Sn₃Pd₂Ni₂ (Amm2), fixed Ni₂Cu₂Sn₃ cell / PBEsol / bulk modulus B_0 151 GPa
SO2Cl2 (Fdd2), at 1 GPa / rev-vdW-DF2 (remark: doubtful: it relaxed to a cell whose proportions differ from the given one's by over 8%) / effective mass of electrons 1.08 m0
Mg2SnSe4 (Fd-3m), +1.6% biaxial strain in the (001) plane, other dimensions held / r2SCAN / E_strained − E_unstrained 4.695 meV atom⁻¹ / ⟨σ_∥⟩ (tension positive) 1.883 GPa
AsSCl (P1̄) / MN15 / computed band gap E_g 4.31 eV
AuScSr₂O₆ (Fm3̄m) / HSE06 / formation energy from the elements -2.11 eV/atom
IrGe (P2₁/c) / r2SCAN / calculated density 14.54 g/cm^3 / mean nearest-neighbour distance 2.452 Å / lattice constant a 4.821 Å / lattice constant b 4.638 Å / cell length c 5.927 Å / β (conventional cell) 114.0 degrees
AuNa₅Cl₄ (C2/m) / HSE06 / formation energy from the elements -1.53 eV/atom
TiKCs₂F₆ (Fm3̄m) / r²SCAN-L / DOS within ~0.2 eV of E_F 0.827 states/eV per atom / spin polarization ratio near the Fermi energy 100 % / maximum local spin moment 0.898 μB
VHfF₆ (Fm3̄m) / HSE06 / maximum local spin moment 2.716 μB
Al₁₂V (Im3̄) / PBEsol / DOS within ~0.4 eV of E_F 0.533 states/eV per atom
rock-salt nickel(II) oxide, under biaxial strain of +1.6% in the (001) plane, other dimensions fixed / PBEsol (remark: not the ground state; doubtful) / lowest Γ-point phonon frequency excluding acoustic modes (imaginary reported as negative) 267.9 cm-1
Al₅Ru₂Co₂Rh (P4/mmm) / r2SCAN / bulk modulus B_0 209 GPa
C₁₄H₁₂O₈S₄ (P1̄), +0.5% uniaxial strain parallel to [001] / r²SCAN+D4 / effective mass of electrons 3.17 m0
lithium perrhenate (LiReO₄) (I4₁cd) / PBEsol / computed band gap E_g 4.34 eV
Fe₃SrBa₂O₉ (P3̄m1) / TM / computed band gap E_g 0.00 eV
scheelite-type BaWO4 (I41/a), -1.2% uniaxial strain along [001] / GW (G0W0 from r²SCAN) / computed band gap E_g 7.21 eV
Cr₂VScO₆ (R3) / PBEsol (remark: not the ground state) / magnetic moment 0.80 Bohr magnetons per atom
SnGeO₄ (Cmmm), ε_biax = -2.4% in the (100) plane / vdW-DF-C09 / directionally averaged hole effective mass (harmonic mean) 1.297 m0
AlIrTiCa (P4/nmm) / RPA@r²SCAN / relative energy vs. F4̄3m ordering 99.19 meV atom⁻¹
r-boron nitride, under an applied pressure of 3 GPa / non-SCC DFTB+LJ (tight binding) (remark: doubtful) / directionally averaged hole effective mass (harmonic mean) 0.944 m0
δ-Ni₂Al₃, +4.5% shear, axes [11̄00] and [112̄0] / HSE06 / DOS within ~0.2 eV of E_F 0.205 states/eV per atom
Co₆MoW (P6̄m2) / PBEsol / volume 11.2 Å³ per atom
Cu₃Ni₃Mn (I4mm) / MACE-MPA-0 (machine-learned potential) / volume 11.8 Å³ per atom
In₂Ag₂STe₃ (C2) / HSE06 / formation energy from the elements -0.44 eV/atom
Ni₂LuGe₂ (I4/mmm) / PBEsol / volume 15.2 Å³ per atom
Lu₂CaO₄ (Fd3̄m) / PBEsol / effective mass of electrons 0.39 m0
Sn₃Mg (Pm3̄m) / LDA (VWN) (remark: doubtful) / DOS within ~0.2 eV of E_F 0.525 states/eV per atom / ⟨v_F⟩ 7.968 10⁵ m/s
In₂Mo₂C (P6₃/mmc) / PET-OMat-S (machine-learned potential) / volume 16.8 Å³ per atom
mercuric sulfide (HgS) (R3m) / PET-OMAD-S (machine-learned potential) / formation energy from the elements -0.19 eV/atom [lab value: HgS (cinnabar, P3121): formation enthalpy = -0.301 eV/atom (red form)]
ZrSi₃CGe₃ (P3m1) / PET-OMAD-S (machine-learned potential) / C44 31.28 GPa / polycrystalline Poisson's ratio ν (Hill average) 0.314 / isotropic aggregate V_P 5.829 km/s / isotropic aggregate V_S 3.036 km/s / Θ_D (elastic) 374.8 K
TiZrBaO₅ (C2/c), fixed BaZrGeO₅ cell / HSE06 / strong-absorption edge at α = 10 × 10⁴ cm⁻¹ 5.845 eV / reflectance R at λ = 589 nm 10.81 % / index of refraction n for 589 nm light 1.980 / k (589 nm) 0.000 / index of refraction n for 193 nm light 2.763 / k (193 nm) 0.746
Pb₃RhBa (I4mm) / PBEsol / bulk modulus B_0 59 GPa